Calculated properties

amorphous HfO2 with 6.7 F per nm², etch step *HfF4 + HCl(g) → *HfF4-Cl + H (on 1 O) (HCl splitting its H-Cl bond), at a site where one Hf atom starts bonded to O at 1.96, O at 2.03, O at 2.03, F at 2.16, F at 2.18, F at 2.25, F at 2.43 Å, 1.19 nm² cell by r²SCAN+rVV10 (remark: not checked against measurements; one patch of a glass that a learned potential made; one site of one small amorphous model; other bonds change too; the product isn't quite the equation's; the surface is metastable, as it has a lower form) → E(product) − E(separated reactants) -1.24 eV
interstitial H near the interface of nitrided SiO2 on 4H-SiC(11-20), within amorphous SiO2, 1.5 Å off interface 2, attached to 1 N in charge state q = +1, to 1 Si in charge state q = -1 by TASK (remark: one site in one model; the defect moves or rebonds away from this site; its depth differs with its charge; the same calculation in HSE06 missed its lab check) → effective correlation energy U_eff at charge state 0 -1.86 eV
interstitial O at the Σ3 (111)[1-10] symmetric tilt grain boundary in bcc Mo, one O atom per 0.17 nm² of boundary, pulled along its normal at 0 K with the lateral lattice held, 30-site bicrystal 4.5 Å across at its narrowest with boundaries 14 Å apart by RPBE (remark: not checked against measurements; usually a few % past an instability) → ideal tensile strength (ITS, max. normal stress) 17.5 GPa
octafluorocyclobutane adsorbed on a free monolayer of MoS2, with one top S in 16 missing, undissociated, 0.72 molecules/nm² by r²SCAN+rVV10 → shortest nonbonded distance from F of the adsorbed species to Mo of the substrate surface 3.83 Å
intermetallic YCu2Sn2 in P4/nmm, r2SCAN-optimized geometry by PBEsol + Boltzmann transport with a constant relaxation time (remark: the same calculation in r2SCAN missed its lab check on Hall coefficients for a constant mean free path) → low-field ordinary Hall constant at 295 K for a field applied along the a direction (positive if hole-like) 1.02 ×10⁻¹⁰ m³/C, ordinary weak-field Hall coefficient at 295 K with the field along the c axis (negative for electron-like carriers) 1.54 ×10⁻¹⁰ m³/C, direction-averaged ordinary low-field Hall coefficient RH at 295 K (negative for electrons) 1.20 ×10⁻¹⁰ m³/C
Mo_Ta in a-Ir45Ta55, site-averaged by PBEsol on r²SCAN geometries (remark: the same calculation in r2SCAN missed its lab check; a learned potential made the glass; only 2 sites gave a value; sites were chosen for an easy hop of the host's atom) → vacancy-hop activation energy relative to Ta self-diffusion (migration barrier difference minus binding energy) 0.89 eV
barium titanium oxide BaTiO3 in P4mm, tetragonal perovskite structure, in tension along [001], other stresses relaxed by DFT-r2SCAN (remark: in r2SCAN the structure is unstable, or nearly so, even before it's strained; the structure may change to another form before the highest stress) → relative change in volume ΔV/V0 under 55% tensile strain 34.2 %, relative change in volume ΔV/V0 under 57.5% tensile strain 37.9 %
Si(111), with one H on each top Si atom, recoil ejection of H from the surface, kick along the outward normal to the H atom, which has 1 H-Si bond to the surface and is outermost, 1.15 nm² cell at 0 K, one trajectory after a recoil of 3.642 eV by r²SCAN molecular dynamics → peak pull-back force F_max(H) 2.93 eV/Å, height gained by the hydrogen atom at the force maximum 0.53 Å, polar ejection angle θ as the H clears the surface 0 degrees, E∥ of H as it clears the surface 0.00 eV, instantaneous kinetic energy of the substrate atoms as the H breaks clear 0.03 eV, largest substrate-atom displacement u_max at the instant the emitted H gets clear 0.07 Å
aqueous conversion of [Co(C6H5O7)(H2O)3]⁻ (octahedral, quartet, ligand bound by 1 alcohol OH and 2 carboxyl O, protonated at coordinated alcohol O) to [Co(C6H5O7)(H2O)2]⁻ (trigonal bipyramidal, quartet, ligand bound by 1 alcohol OH and 2 carboxyl O, protonated at coordinated alcohol O), balanced by liquid water; ligand, in any protonation state: citrate by LC-ωPBE-D3(BJ)/SMD//B3LYP-D4 with no outer waters (remark: not checked against measurements) → ΔG°(25 °C) 12.3 kJ mol⁻¹
bixbyite In2O3 in Ia-3, Mn on In's site, charge +1, spin 3/2, on the In site with 6 O at a mean 2.18 Å, about S6 symmetry by r²SCAN on HSE06 geometries → net spin magnetization summed over all In sites 0.05 electrons, net spin magnetization summed over all Mn sites 2.98 electrons, net spin magnetization summed over all O sites -0.03 electrons
Hf(NMe2)4 adsorbed on bare In0.5Ga0.5As(110), undissociated, 0.51 molecules/nm² by ωB97M-V//r²SCAN+rVV10 (remark: the same calculation in r2SCAN+rVV10 missed its lab check; the alloy is an ordered stand-in) → ΔE_ads (negative means binding) -2.22 eV
Co_4 cluster on the clean Ta-terminated θ-TaN(0001) surface, most stable configuration found, no reaction with the surface by RPBE (remark: the same calculation in r2SCAN+rVV10 missed its lab check; its magnetic state differs between methods) → cluster binding energy per atom vs. separated adatoms on the surface (positive = bound) -0.06 eV, detachment energy of one atom to an isolated adatom -0.12 eV, ΔE per atom relative to bulk metal -0.02 eV, energy released per atom on forming the adsorbed cluster from free gas-phase atoms (positive if exothermic) 4.37 eV, E_2 + E_2 − EN (adsorbed clusters, N the total number of atoms) -0.06 eV